DFT results

Compound	Case	Method	Remark	Result
fluorinated wurtzite ZnO (10-10) surface with an F coverage of 11.9 nm⁻²	ligand transfer F* + B(NMe2)3 → NMe2* + BF(NMe2)2, which hands NMe2 to a top Zn atom (originally bonded to 4 F and 1 O), lateral cell area of 1.34 nm²	RPBE//r²SCAN+rVV10	not checked against measurements; other bonds change too; the product has a lower form; the surface is metastable, as it has a lower form	E_rxn, isolated reactants to isolated products 0.56 eV; desorption energy of the product molecule -0.04 eV
amorphous La2O3	reaction La-O + NH3 → La-NH2 + H-O of one molecule with one La-O bond, at one 3.6 Å bond picked for a low transition state and for a low product, with the attacked La bonded to 6 O, and the leaving O to 4 La at angles of 75°, 89°, 133° and 148° to the bond	r²SCAN+rVV10	this method missed its lab check on reaction energies; a learned potential made the glass; other bonds change too; the search is unsure in glasses with a metal; the molecule falls apart with no barrier; the attacked bond doesn't fully break; counted from a lower form of the glass	reaction energy relative to the gas-phase molecule and the pristine glass (negative = exothermic) -0.95 eV
reaction MoO2(acac)2* + H* → MoO2(acac)* + Hacac* on Mo(111)	Hacac: acetylacetone (enol), acac: acetylacetonate	r²SCAN+rVV10//rev-vdW-DF2	this method puts whole depositions too far uphill	reaction energy with each species adsorbed separately -0.18 eV
(010) surface of fluorinated β-Ga2O3, 11.6 F atoms/nm²	ligand transfer F* + Zn(CH3)2 → CH3* + ZnF(CH3), which hands CH3 to a top Ga atom (originally bonded to 3 F and 2 O), lateral cell area of 1.37 nm²	rev-vdW-DF2//r²SCAN+rVV10	not checked against measurements; the product has a lower form; the surface is metastable, as it has a lower form	E_rxn, isolated reactants to isolated products 0.38 eV; desorption energy of the product molecule 1.77 eV
amorphous phase of TiSi2O6	reaction Si-O + H2O → Si-OH + H-O of one molecule with one Si-O bond, search over bonds of this kind, lowest result	r²SCAN on r²SCAN+rVV10 geometries	the same calculation in r2SCAN+rVV10 missed its lab check on reaction energies; a learned potential made the glass; the search is unsure in glasses with a metal	reaction energy relative to the gas-phase molecule and the pristine glass (negative = exothermic) -0.94 eV
the reaction AlH(CH3)2Cl* + RuCl(CO)3* → Ru(CH3)Cl(CO)3* + AlH(CH3)Cl* on Al/Ru-terminated RuAl(110)	-	r²SCAN+rVV10//rev-vdW-DF2	this method puts whole depositions too far uphill; the slab's lower magnetic state isn't used	reaction energy with each species adsorbed separately -0.62 eV
the reaction cyclo[CH(Si)CHCHCHCH]* → (Cp)* + Si* on Si/Ti-terminated Ti5Si3(0001)	-	r²SCAN+rVV10//rev-vdW-DF2	not checked against measurements; run without spin, with rev-vdW-DF2's change with spin added; the program warned about an electronic state	reaction energy with each species adsorbed separately -1.19 eV
AlN(0001) 2×2 (N adatoms, H-covered)	reaction GeH4(g) + H* → GeH3* + H2(g) (exchange with a surface group; the molecule's H atom bonds to the surface group's H atom, and the rest of the molecule stays on the surface) at a surface N adatom, 1.00 nm² slab cell	HSE06-D3(BJ)//r²SCAN+rVV10	not checked against measurements; the product isn't quite the equation's	reaction energy from separated reactants to adsorbed products, before desorption 2.20 eV
the reaction HF* → F* + H* on Al-terminated Al3Ti(110) precovered with 15.0 F per nm²	1.4 nm² cell	optB88-vdW//rev-vdW-DF2	not checked against measurements; the surface itself rearranges; the layer rearranges into a lower form than its reference; the layer rearranges into a higher form than its reference, and a lower one may exist; an adsorbed state may be short-lived; the layer has a lower arrangement that the search missed; may include a further rebuilding of the surface	reaction energy with each species adsorbed separately -1.74 eV
PH2* → PH* + H* on Al/Cu-terminated η2-CuAl(001) (axes b < c < a)	-	optB88-vdW//rev-vdW-DF2	not checked against measurements	reaction energy with each species adsorbed separately -0.05 eV
adsorbate-free GaSb(110)	etch step (*Sb)2(*SbF)GaF → the surface without it + GaF(g) (GaF leaving; once the site has reacted with 1 F2), lateral cell area of 1.58 nm²	rev-vdW-DF2//r²SCAN+rVV10	not checked against measurements	energy of reaction with the products at infinite separation 1.23 eV; desorption energy of the product molecule 0.70 eV
clean InN(0001) surface with indium adatoms in a (2×2) arrangement	reaction GeH4(g) → GeH3* + H* (dissociative adsorption; GeH3 goes to the In rest atom and H to the In adatom) at an adatom and the nearest rest atom (bare In and bare In), 1.30 nm² slab cell	HSE06-D3(BJ)//r²SCAN+rVV10	not checked against measurements; its electronic state is in doubt; the path was followed in a higher electronic state	ΔE_rxn from the separated reactants to the product -1.55 eV
amorphous phase of GeSe	reaction Ge-Ge + H2O → Ge-OH + H-Ge of one molecule with one Ge-Ge bond, cleaving one typical 2.5 Å bond, attacked Ge center with 2 Se and 2 Ge ligands, leaving Ge with 2 Se and 2 Ge, angles to the bond at the leaving atom 92°, 99° and 144°	rev-vdW-DF2 on r²SCAN+rVV10 geometries	the same calculation in r2SCAN+rVV10 missed its lab check on reaction energies; a learned potential made the glass	reaction energy relative to the gas-phase molecule and the pristine glass (negative = exothermic) 0.80 eV
MoSi2(10-11) surface reaction SiI2* → SiI* + I* (hexagonal crystal structure, Si-terminated slab)	-	rev-vdW-DF2	not checked against measurements; the surface itself rearranges	reaction energy with each species adsorbed separately -0.61 eV
amorphous phase of As2Se3	reaction As-As + H2 → As-H + H-As of one molecule with one As-As bond, arithmetic mean across 2 typical bonds	rev-vdW-DF2 on r²SCAN+rVV10 geometries	the same calculation in r2SCAN+rVV10 missed its lab check on reaction energies; a learned potential made the glass; many such bonds gave no path	reaction energy relative to the gas-phase molecule and the pristine glass (negative = exothermic) 0.51 eV
amorphous phase of La2Si2O7	reaction La-O + HBr → La-Br + H-O of one molecule with one La-O bond, at one 2.4 Å bond chosen for a low-lying TS, where the attacked La has 9 O neighbors and the leaving O has 1 Si and 2 La, at 103° and 134° to the bond	r²SCAN on r²SCAN+rVV10 geometries	the same calculation in r2SCAN+rVV10 missed its lab check on reaction energies; a learned potential made the glass; other bonds change too; the search is unsure in glasses with a metal; the molecule falls apart with no barrier; the attacked bond doesn't fully break	reaction energy relative to the gas-phase molecule and the pristine glass (negative = exothermic) -1.17 eV
reaction Al(CH3CH(CH2)CH3)(Me-amd)* → Al(CH3CH(CH2)CH3)* + Me-amd* on Al/Cu-terminated θ-CuAl2(101)	Me-amd: N,N'-dimethylacetamidinate	RPBE//rev-vdW-DF2	this method puts whole depositions too far uphill	reaction energy with each species adsorbed separately 0.06 eV
bare rutile TiO2(110)	reaction H2 → H* + H* (dissociative adsorption), 1.15 nm² slab cell	rev-vdW-DF2//r²SCAN+rVV10	not checked against measurements; a product with both H on O may be much lower; sensitive to the slab's thickness	ΔE_rxn from the separated reactants to the product 0.44 eV
the reaction OOH* → O2* + H* on Pt(111)	-	optB88-vdW//rev-vdW-DF2	not checked against measurements	reaction energy with each species adsorbed separately 0.07 eV
OSG network (SiCOH) of composition Si32C16O48H32 whose bridging units are 25% CH2	reaction Si-C + H2S → Si-SH + H-C of one molecule with one Si-C bond, arithmetic mean across 3 typical bonds	r²SCAN on r²SCAN+rVV10 geometries	the same calculation in r2SCAN+rVV10 missed its lab check on reaction energies; the glass is a bond-switching model	reaction energy relative to the gas-phase molecule and the pristine glass (negative = exothermic) 0.83 eV
ZnF2(110) with one added ZnF2 unit	ligand transfer F* + TiCl4 → Cl* + TiFCl3, which hands Cl to the added Zn atom (originally bonded to 5 F), lateral cell area of 1.65 nm²	RPBE//r²SCAN+rVV10	not checked against measurements; the product has a lower form	E_rxn, isolated reactants to isolated products -0.84 eV; desorption energy of the product molecule -0.38 eV
Si52N56H16 model of Si-rich a-SiN:H with 13% hydrogen content	reaction Si-N + HCl → Si-Cl + H-N of one molecule with one Si-N bond, for cleavage of one 1.76 Å bond selected for a low saddle-point energy, between the attacked Si (bonded to 3 N, 1 Si) and the leaving N (bonded to 3 Si, at 106° and 117° to the bond)	r²SCAN on r²SCAN+rVV10 geometries	the same calculation in r2SCAN+rVV10 missed its lab check on reaction energies; the glass is a bond-switching model; the attacked bond doesn't fully break	reaction energy relative to the gas-phase molecule and the pristine glass (negative = exothermic) -0.05 eV
reaction [CH3][N]1[SiH]2[N]([CH3])[C]12[CH3]* → cyclo[C(CH3)N(CH3)SiHN(CH3)]* on Ni/Si-terminated NiSi(010) (axes b < a < c)	-	optB88-vdW//rev-vdW-DF2	not checked against measurements; a pose with a barely broken bond is lower	reaction energy with each species adsorbed separately -0.09 eV
Cp(ads) → cyclo[CCHCHCHCH](ads) + H(ads) on the Al-terminated (10-11) surface of Ni2Al3	-	rev-vdW-DF2	not checked against measurements	reaction energy with each species adsorbed separately 0.04 eV